Calculated properties

α-quartz SiO₂ (P3₂21, no. 154), vacancy-vacancy pair (V(O)–V(Si)), spin magnetic moments of 0 and 1 μB in charge states +2 and +1, respectively, metastable in charge state +1 by HISS (remark: one charge is never the lowest (negative U)) → configuration-coordinate difference ΔQ between the q = +2 and q = +1 equilibrium geometries 3.49 amu^½ Å, maximum displacement of any atom between the q = +2 and q = +1 geometries 0.48 Å
Cl atom loss from gaseous POCl₃ to form POCl₂ by CCSD(T)//ωB97X-D3(BJ) (remark: not checked against measurements) → BDE at 0 K 3.67 eV
2×1-reconstructed Ge(100) with both atoms of each dimer terminated by one H apiece, reaction PH3 → PH2* + H*, at a gas pressure of 10 Pa, in a 1.28 nm² simulation cell by transition-state theory on HSE06-D3(BJ)//r2SCAN+rVV10 (remark: r2SCAN+rVV10 missed its lab check on sticking probabilities; the product can fall back, so it assumes a further step that takes 1 s) → log10(net TOF / s⁻¹) at 150 °C, without competing reactions -11.7, log10(net TOF / s⁻¹) at 250 °C, without competing reactions -9.6, log10(net TOF / s⁻¹) at 350 °C, without competing reactions -9.8, log10(net TOF / s⁻¹) at 450 °C, without competing reactions -10.0
single Mn atom adsorbed on Cu(111) by r2SCAN+rVV10 → closest Cu separation at the diffusion saddle point (lowest-barrier hop) 2.41 Å, elevation above the unadsorbed surface's outermost atom at the activated state of the easiest hop 1.94 Å, q_Bader at the saddle point of the easiest hop 0.59 e, adatom spin moment magnitude (Hirshfeld) at the lowest-barrier hopping saddle point 4.87 μB
Si(100)-(2×1), with one Cl on each dimer atom, reaction PH2(tBu) → PH(tBu)* + H* (opening one of the surface's Si-Si bonds; PH2(tBu) = (tert-butyl)phosphine), 1.18 nm² cell, gas at 10 Pa by transition-state theory on HSE06-D3(BJ)//r2SCAN+rVV10 (remark: r2SCAN+rVV10 missed its lab check on sticking probabilities; the product can fall back, so it assumes a further step that takes 1 s; with estimated vibrations) → log10(net TOF / s⁻¹) at 150 °C, without competing reactions -17.9, log10(net TOF / s⁻¹) at 250 °C, without competing reactions -17.3, log10(net TOF / s⁻¹) at 350 °C, without competing reactions -16.8, log10(net TOF / s⁻¹) at 450 °C, without competing reactions -16.5
amorphous InGaZnO4 (cooled at 3 K/ps), O atom (bonded to 1 In, 1 Ga and 2 Zn; 3.30 Å from the defect) at an O vacancy holding two H (charge +2; as one H on metal and a hydroxyl; the missing O was bonded to 2 In and 1 Ga; nearest metals Ga at 1.9 Å, In at 2.0 Å, In at 2.3 Å, Ga at 3.3 Å and Zn at 3.6 Å) by r2SCAN meta-GGA (remark: not checked against measurements; a learned potential made the glass; without the cell's charged background, about 0.2 eV higher per unit of positive charge; with the core hole its sign may differ) → initial-state O 1s core-level binding energy shift relative to the O average in the defect-free film 0.88 eV, initial-state O 1s core-level binding energy shift relative to the same atom in the defect-free structure 0.71 eV
3C-SiC (F-43m, no. 216), B-O pair (B(Si)–O(C)), most stable geometry for each charge state by HSE06 hybrid DFT (remark: not checked against measurements) → lowest principal value of the defect elastic dipole, q = +1, Fermi energy at the valence-band maximum (expansion positive) -16.1 eV, second-largest principal value of the elastic dipole tensor Pij at q = +1 with the Fermi level at the valence band edge (positive sign for expansion) -16.1 eV, most positive principal value of the elastic dipole tensor for charge state +1, Fermi level pinned at the VBM (positive for an expansive defect) 3.4 eV
Mg₃Hg (P6₃/mmc, no. 194), structure optimized with r2SCAN by r2SCAN + Boltzmann transport with a constant mean free path (remark: this method missed its lab check; a component's sign depends on the scattering that is assumed) → ordinary Hall effect (OHE) coefficient in a weak a-axis magnetic field at 295 K (negative for electrons) -7.91 ×10⁻¹⁰ m³/C, ordinary weak-field Hall coefficient at 295 K with the field along the c axis (negative for electron-like carriers) -0.230 ×10⁻¹⁰ m³/C, directionally averaged low-field Hall coefficient R0 at T = 295 K -5.35 ×10⁻¹⁰ m³/C
amorphous In-Ga-Zn-O (In:Ga:Zn = 4:2:3), O atom (bonded to 1 In, 1 Ga and 2 Zn; 3.48 Å from the defect) at interstitial H (charge -1; as a hydroxyl; nearest metals In at 2.3 Å, Zn at 2.5 Å, In at 2.6 Å, Zn at 2.8 Å and In at 2.9 Å) by r2SCAN meta-GGA (remark: such values missed their lab check; a learned potential made the glass; metals trap two of the electrons, and in HSE06 such forms are almost never as stable as charge +1; includes a lasting rearrangement of the glass) → nuclear quadrupole coupling constant C_Q of ¹⁷O -2.15 MHz, quadrupolar asymmetry 0.67
zinc-blende ZnS(110), with one H2S for each top Zn, a third of them split into SH and H, surface S atom (bonded to H and Zn, and to Hf of the adsorbate; 0.1 Å below the adsorbate-free surface's top heavy atom) beside the adsorbed product of the step S-H* + Hf(NMe2)4 → S-Hf(NMe2)3* + HNMe2, adsorbed at an areal density of 0.82/nm² by r2SCAN on r2SCAN+rVV10 geometries (remark: the surface is metastable, as it has a lower form; the product may have lower forms) → atoms-in-molecules (AIM) charge on S in the ground state -0.49 e, Q_Bader of S (final state, incl. core-hole charge) -0.36 e
bare Ta(110), ordered monolayer of the thiol C10H5F17S (R-SH → RS* + ½ H2, R = 1H,1H,2H,2H-perfluorodecyl), 3.26 molecules per nm², 1 per cell by optB88-vdW on rev-vdW-DF2 geometries (remark: not checked against measurements; noisy by about 0.05 eV) → work function Φ of the uncoated substrate 4.97 eV
gaseous Si(CH3)3(OCH(CH2N(CH3)2)(CH3)), 10 Pa in 100 Pa of N2 by unimolecular rate theory on r2SCAN-D4//PBE0-D3(BJ) (remark: the same calculation in ωB97M-V missed its lab check on main-group rates; faster routes may be missing) → upper-limit log10 k_tot (k_tot in s⁻¹), single-step unimolecular dissociation, all channels, 100 °C -18.2, upper-limit log10 k_tot (k_tot in s⁻¹), single-step unimolecular dissociation, all channels, 200 °C -9.7, upper-limit log10 k_tot (k_tot in s⁻¹), single-step unimolecular dissociation, all channels, 300 °C -4.2, upper-limit log10 k_tot (k_tot in s⁻¹), single-step unimolecular dissociation, all channels, 400 °C -0.3, temperature at which the upper bound on the total single-step unimolecular decomposition rate constant reaches 0.01 s⁻¹ 350 °C
a parallel bilayer of boron phosphide on MoS2 in AbA Bc stacking, sites lettered from the bottom, anions in capitals, strained to a common lattice by HSE06 on r2SCAN+rVV10 geometries (remark: not checked against measurements) → theoretical band gap Eg 1.24 eV
bare molybdenum(110), reaction Ru(EtCp)2 → Ru(EtCp)* + EtCp* (Ru(EtCp)2 = bis(ethylcyclopentadienyl)ruthenium) at a full inhibitor layer of butylphosphonic acid (bound by BuPO3H2 → PC4H10O3* + ½ H2; 5.9 per nm²), at a gas pressure of 10 Pa, in a 1.54 nm² simulation cell by transition-state theory on rev-vdW-DF2//r2SCAN+rVV10 (remark: not checked against measurements; a structure isn't fully relaxed; a surface atom is drawn up, over an unknown barrier; from a constrained structure, not a true saddle; its electronic state is in doubt; the final products' energy is unknown; with estimated vibrations) → log10(net TOF / s⁻¹) at 150 °C, without competing reactions -107.3, log10(net TOF / s⁻¹) at 250 °C, without competing reactions -87.1, log10(net TOF / s⁻¹) at 350 °C, without competing reactions -73.3
bare ruthenium(0001), reaction [C4H7O]* + MoCl5 → Cl* + [C4H7O]MoCl4* at a full inhibitor layer of butanal (bound by butanal → C4H7O* + ½ H2; 3.8 per nm²), simulation cell cross-section 1.57 nm² by rev-vdW-DF2//r2SCAN+rVV10 (remark: not checked against measurements; from a constrained structure, not a true saddle; the top may be a constrained point on the way into the layer) → transition-state level, with the zero of energy at the separated reactants -0.96 eV
CoSi₂, (110) face, fluorite structure, unreconstructed, stoichiometric, vicinal to (111), terraces terminated by a complete Si-Co-Si trilayer, most stable edge termination in PBEsol at mid-range chemical potentials, lowest-coordinated atom 6-fold Co by r2SCAN+rVV10 on rescaled PBEsol geometries (remark: not checked against measurements) → WF 5.05 eV